DFT results

Calculations on Al on Zr's site next to N on O's site in monoclinic ZrO2 [P21/c] (charge -1, spin 1/2, on the O site with 3 Zr at a mean 2.09 Å, about C1 symmetry, nucleus: Zr with 6 O at 2.05 to 2.31 Å and 1 N at 2.22 Å, 2.22 Å from the atom with the most spin) with PBEsol on HSE06 geometries (remark: this charge is never the stable one; the isotropic part lacks core polarization) yield a ⁹¹Zr anisotropic hyperfine coupling constant b (A∥ = a + 2b) of -0.53 MHz.